Computed values

We ran HSE06 on r²SCAN geometries on an O atom (bonded to 2 In and 1 Zn; to 3 In and 1 Zn without the defect; 3.83 Å from the defect) at an O vacancy holding two H (charge +2; as one H on metal and a hydroxyl; the missing O was bonded to 3 In and 1 Ga; nearest metals In at 2.2 Å, In at 2.2 Å, In at 2.3 Å, Ga at 2.4 Å and In at 3.1 Å) in amorphous In-Ga-Zn oxide (In:Ga:Zn = 4:1:1) (remark: such values missed their lab check; a learned potential made the glass) and found that its ¹⁷O C_Q is 4.27 MHz. We ran transition-state theory on r²SCAN-D4//PBE0-D3(BJ) on the gas-phase reaction ReO3(OiPr) → ReO3H + Me2CO (remark: not checked against measurements) and found that its log10 of the high-pressure-limit rate constant in s⁻¹ at 200 °C is -9.6, its log10 of the high-pressure-limit rate constant in s⁻¹ at 300 °C is -5.7 and its log10 of the high-pressure-limit rate constant in s⁻¹ at 400 °C is -2.9. When gaseous CH2 is calculated with PBE0-D3(BJ), the C-H bond length (central atom to ligand) is 1.078 Å, the q(C) of the central atom, IAO is -0.41 e and the net atomic charge of the central carbon atom by Bader partitioning is -0.19 e. We ran r²SCAN ΔSCF on r²SCAN+rVV10 geometries on a W atom (in F5W; bonded to 5 F, and to O of the surface) of reacted WF6 (split into F5W (on O) and F (on Si)) on dried amorphous SiO2, with strained, exposed Si and 1.4 free OH per nm² (coverage 0.69 per nm²) (remark: its lab check passed, but had no case like this; one small patch, and a learned potential made the glass; the surface is metastable, as it has a lower form; its calibration, in a metal, may not carry over; other products may be lower; less sure, as electrons probably drifted into a level that the hole pulls down; functionals disagree widely; less sure for a transition metal in a compound) and found that its binding energy E_b of the tungsten 4f7/2 level with respect to the vacuum level of the surface without adsorbates (calibrated to one measured line) is 43.89 eV. We ran ωB97M-V//PBE0-D3(BJ) on the gas-phase reaction TeEt2 + NH3 → TeEt(NH2) + C2H6 (remark: not checked against measurements) and found that its reaction enthalpy at 298 K is 17.6 kJ mol⁻¹, its G(products) − G(reactants) at 298 K and 1 bar is 15 kJ mol⁻¹, its G(products) − G(reactants) at 500 K and 1 bar is 12 kJ mol⁻¹ and its G(products) − G(reactants) at 700 K and 1 bar is 10 kJ mol⁻¹. We ran HISS + transition-state theory with a kT/h prefactor on oxygen vacancy near the a-Al2O3/a-InGaZnO4 interface (1.6 Å into the amorphous InGaZnO4 from interface 2, total charge +1, reaction: H in the O vacancy → the vacancy + H on a nearby anion) (remark: one path at one site in one model; the products have a lower arrangement; not checked against measurements) and found that its zero-point-corrected log10 of the reverse reaction rate in s⁻¹ at 125 °C is 1.8 and its zero-point-corrected log10 of the reverse reaction rate in s⁻¹ at 400 °C is 6.6. We ran HSE06 on r²SCAN geometries on a Ga atom (bonded to 4 O; 3.26 Å from the defect) at an O vacancy (charge 0; the missing O was bonded to 3 Ga; nearest metals Ga at 1.4 Å, Ga at 1.6 Å, Ga at 3.3 Å, Zn at 3.3 Å and Zn at 3.3 Å) in amorphous oxide with a metal composition of In:Ga:Zn = 1:3:2 (remark: such values missed their lab check; a learned potential made the glass) and found that its C_Q(⁷¹Ga) is -10.3 MHz. We ran BEEF-vdW on rescaled rev-vdW-DF2 geometries on substitutional Br at the Ni site 3.8 Å below the Si-terminated NiSi2(111) surface (Br does not stay on-site when relaxed) (remark: the same calculation in rev-vdW-DF2 missed its lab check on pure metals) and found that its substitutional defect formation energy E_f (Br source: gaseous HBr − ½ H2, Ni sink: ferromagnetic solid Ni) is 6.11 eV. When the gas-phase dissociative electron attachment e⁻ + ZnEt(SiMe3) → ZnEt⁻ + SiMe3 is calculated with ωB97M-V//ωB97X-D3(BJ) (remark: not checked against measurements), the thermochemical threshold at 0 K is 2.12 eV. We ran HISS on Rh at the Hf position in baddeleyite-type hafnium dioxide (M_tot = 1 μ_B at q = -4, M_tot = 0 μ_B at q = -5) (remark: one charge is never the lowest (negative U); this method missed its lab check) and found that its (4−/5−) charge transition level above the VBM is 5.99 eV and its (4−/5−) charge transition level below the CBM is 0.59 eV. We ran transition-state theory on HSE06-D3(BJ)//r²SCAN+rVV10 on the etch step (*Ge)3GeF + HF(g) → (*Ge)2GeF2 + *GeH (HF breaking the Ge-Ge back bond) on Ge(111), with one F on each top Ge atom (1.25 nm² cell) (remark: r2SCAN+rVV10 missed its lab check on barriers) and found that its decadic logarithm of the barrier-crossing rate constant in s⁻¹ from the adsorbed state at 25 °C is -19.7 and its decadic logarithm of the barrier-crossing rate constant in s⁻¹ from the adsorbed state at 250 °C is -5.9. When the (10-10) IDB* in boron nitride (BN) in P63mc, #186 is calculated with LDA on r²SCAN geometries (remark: not checked against measurements), the fault energy per unit area is 877 mJ/m². We ran ωB97M-V//ωB97X-D3(BJ) on dissociative electron ionisation of an isolated CdF molecule (products: Cd, F⁺, 2 e⁻) (remark: not checked against measurements) and found that its thermochemical threshold at 0 K is 20.02 eV. We ran rev-vdW-DF2 on an adsorbed bismuth cluster of 3 atoms on single-layer WSe2 (prior to any reaction with the substrate) (remark: the same calculation in r2SCAN+rVV10 missed its lab check) and found that its energy of the heaped or upright form less the flat-lying form is 0.26 eV. We ran ωB97X-D3(BJ) on the post-reaction complex for the gas-phase ligand metathesis SiCl4 + AlI3 → SiCl3I + AlClI2 (multiplicity: singlet) and found that its length of the Si–Cl bond that is cleaved in the reaction is 3.84 Å, its Mayer bond order of the Si–Cl bond broken in the reaction is 0.00, its length of the Al–I bond that is cleaved in the reaction is 2.78 Å, its Mayer bond order of the Al–I bond broken in the reaction is 0.46, its Si–I distance (bond formed in the reaction) is 2.44 Å and its Mayer bond order of the new Si–I bond made by the reaction is 1.05. We ran scalar-relativistic MP2 on the carbon–aluminum neutral-atom pair in isolation (state: lowest found, energy reference: free atoms) (remark: not checked against measurements) and found that its pair potential V(r) at r = 1.3 Å is 4.658 eV, its pair potential V(r) at r = 1.4 Å is 1.700 eV, its pair potential V(r) at r = 1.5 Å is -0.422 eV and its pair potential V(r) at r = 1.6 Å is -1.864 eV. When the reaction SiH4(g) + Cl* → SiH3* + HCl(g) (exchange with a surface group; the two bonds swap partners) at a surface Si atom on Cl-covered Si(110) (1.25 nm² cell) is calculated with HSE06-D3(BJ)//r²SCAN+rVV10 (remark: not checked against measurements; includes the strain of a crowded layer), the adsorption energy of the reactant before it reacts (negative values mean binding) is -0.20 eV, the ΔE_rxn from the separated reactants to the separated products is 0.58 eV, the reaction energy excluding product desorption (separated reactants to adsorbed products) is 0.37 eV and the desorption energy of the gaseous product is 0.21 eV. When CH2NH2* → CHNH2* + H* on Co/Si-terminated CoSi(100) is calculated with RPBE//rev-vdW-DF2 (remark: not checked against measurements), the ΔE_r (each adsorbed species calculated separately) is 0.38 eV. We ran optB88-vdW//rev-vdW-DF2 on an adlayer of F atoms on Mo/Si-terminated t-MoSi2(110) (surface cell area 1.25 nm²) (remark: not checked against measurements; the surface itself rearranges; at best metastable in rev-vdW-DF2) and found that its integral formation energy per adsorbate at 11.2 nm⁻², referred to gaseous F2 is -3.56 eV and its integral formation energy per adsorbate at 13.6 nm⁻², referred to gaseous F2 is -3.45 eV. We ran scalar-relativistic r²SCAN on the boron–lutetium neutral-atom pair in isolation (lowest state found, E_int/V_nn, with V_nn the nuclear repulsion energy) (remark: not checked against measurements) and found that its screening function at an interatomic distance of 1 Å is 0.00750, its screening function at an interatomic distance of 1.1 Å is 0.00497, its screening function at an interatomic distance of 1.2 Å is 0.00330, its screening function at an interatomic distance of 1.3 Å is 0.00219, its screening function at an interatomic distance of 1.4 Å is 0.00141 and its screening function at an interatomic distance of 1.5 Å is 0.000851. When the gas-phase reaction AlH2(iPr) → AlH3 + propene is calculated with ωB97M-V//PBE0-D3(BJ) (remark: this method missed its lab check), the enthalpy of activation, ΔH‡, at T = 298 K for one step is 114.2 kJ mol⁻¹, the ΔG^‡ for one step at 298 K, 1 bar is 119 kJ mol⁻¹, the ΔG^‡ for one step at 500 K, 1 bar is 121 kJ mol⁻¹ and the ΔG^‡ for one step at 700 K, 1 bar is 123 kJ mol⁻¹. We ran r²SCAN on an O atom (bonded to 2 In and 1 Ga; 3.47 Å from the defect) at interstitial H (charge -1; as H on metal; nearest metals Zn at 1.6 Å, Zn at 1.7 Å, In at 2.6 Å, Ga at 2.9 Å and Zn at 3.2 Å) in amorphous In-Ga-Zn oxide (In:Ga:Zn = 2:1:1) (remark: not checked against measurements; a learned potential made the glass; usually not the lowest form at this charge; includes a lasting rearrangement of the glass; without the cell's charged background, about 0.2 eV higher per unit of positive charge; with the core hole its sign may differ) and found that its ΔE_B(O 1s, initial state) with respect to the pristine-film O average is 0.58 eV and its initial-state oxygen 1s core-electron binding energy minus that of the same atom without the defect is 0.14 eV. We ran r²SCAN on wurtzite Al0.75Sc0.25N doped with Ge (6.25% of cation sites), charge-compensated by cation vacancies (2.08% of cation sites) (relaxed lattice parameters and positions (zero stress), one Al32Sc12Ge3N48 SQS, no configurational averaging) (remark: the same calculation in r2SCAN+rVV10 missed its lab check) and found that its ε_∞ perpendicular to c is 4.85 and its ε_∞ parallel to c is 5.06. We ran ωB97M(2)//PBE0-D3(BJ) on the gas-phase reaction LaEt3 → LaEt2 + Et (remark: not checked against measurements) and found that its DH_298 (bond dissociation enthalpy) is 259.4 kJ mol⁻¹. We ran optB88-vdW//rev-vdW-DF2 on SiCl2I adsorbed on Ru/Si-terminated CsCl-type RuSi(110) (remark: the same calculation in rev-vdW-DF2 missed its lab check) and found that its reaction energy of formation from gaseous HCl, SiH4, HI and H2 is -4.22 eV. When gaseous MoEtCl⁺ (quartet, cation of: chloro(ethyl)molybdenum) is calculated with ωB97X-D3(BJ), the distance between the central Mo atom and a coordinating C atom is 2.042 Å, the R_Mo–Cl is 2.203 Å and the θ(C–Mo–Cl) is 114 deg. When the gas-phase DEA reaction HfCl4(NH3) + e⁻ → HfCl3(NH3) + Cl⁻ is calculated with ωB97M-V//ωB97X-D3(BJ) (remark: not checked against measurements), the thermochemical threshold at 0 K is 1.59 eV. When the gas-phase reaction Pt(CO)3(PEt3) → Pt(CO)3 + PEt3 is calculated with a collision-limit estimate on CCSD(T)//PBE0-D3(BJ) (remark: not checked against measurements), the upper bound on log10(k∞/s⁻¹) at 200 °C is 5.9, the upper bound on log10(k∞/s⁻¹) at 300 °C is 8.3 and the upper bound on log10(k∞/s⁻¹) at 400 °C is 10.0. When CH3CH(CH2)NCHCNC(CH2)CH3 adsorbed at the Ni-terminated (100) face of δ-Ni2Si, with axes b < a < c is calculated with rev-vdW-DF2, the q_Bader(ads) is -1.19 e, the work function shift on adsorption at 1 adsorbate per 1.57 nm² is -0.68 eV and the largest harmonic frequency of the adsorbed species is 3103 1/cm. We ran LAK on r²SCAN geometries on an In atom (bonded to 6 O at 2.07 to 2.25 Å) in amorphous In-Zn oxide (In:Zn = 1:3) (defect-free, quenched sample 1) (remark: such values missed their lab check, which had only other elements; a learned potential made the glass) and found that its ¹¹⁵In quadrupolar coupling constant C_Q is -210 MHz. When Al on Ga's site in ZnInGaO4 in R3m (ordered model, neutral) is calculated with r²SCAN, the aluminum–oxygen distance for the 3 closest oxygen neighbors is 1.84 Å, the longitudinal force constant Φ_L(Al–O) for the 3 O atoms nearest to Al is 7.5 eV/Å², the distance between Al and its 4th closest O neighbour is 1.90 Å, the spring constant along the line from aluminum to the 4th closest oxygen atom is 4.1 eV/Å², the distance between Al and its 5th closest O neighbour is 1.92 Å and the spring constant along the line from aluminum to the 5th closest oxygen atom is 3.8 eV/Å². When the transition state of the gas-phase reaction Hf(CH3)2Cp2 + SiH3NHSiH3 → Hf(N(SiH3)2)(CH3)2Cp + CpH (singlet path; second reactant: a molecular model of an imide bridge; surface modeled: silicon nitride) is calculated with ωB97X-D3(BJ), the modulus of the imaginary frequency ω‡ is 1266 1/cm and the Σq_Hirshfeld (atoms of reactant 1) is 0.09 e.